Within DFT (r2SCAN), the recoil ejection of SiO3 from the surface of oxygen-modified β-Si$_3$N$_4$(10-10) (formerly bare, 2 N substituted by 3 O, 3.0 per nm²) (kick along the outward normal to the entire SiO$_3$ group with the ligands it shares with neighbours, 1 Si–N and 3 O–Si surface bonds, Si 1.04 Å beneath the top atom, cell area 1.32 nm², 0 K) is found to have a length of its Si-N bond to the surface (before the kick) of 1.74 Å, a mean length of its O-Si bonds to the surface (before the kick) of 1.68 Å, a mean Si-O bond length within the group (before the kick) of 1.68 Å, a total Bader charge of the group (before the kick) of -1.65 e, a Bader charge of the kicked Si (before the kick) of 3.16 e and a mean Bader charge of the N bonded to it (before the kick) of -2.28 e.